DFT results

Ir(111)/Pca2_1-Hf0.5Zr0.5O2(111)/Ir(111) junction in short circuit, 10 cation planes thick, ordered alloy, fcc Ir strained to fit the film, abrupt single-domain model, polarization counted from cubic fluorite, at the interface that the polarization points toward
functional: r²SCAN+rVV10
remark: not checked against measurements
density of atomic contacts across the interface between film-side O and electrode-side Ir: 6.6 per nm²
min. contact length (film O to electrode Ir): 2.03 Å
mean contact distance d(O_film–Ir_electrode): 2.08 Å
density of atomic contacts across the interface between film-side Zr and electrode-side Ir: 15.5 per nm²
min. contact length (film Zr to electrode Ir): 2.88 Å
mean contact distance d(Zr_film–Ir_electrode): 3.31 Å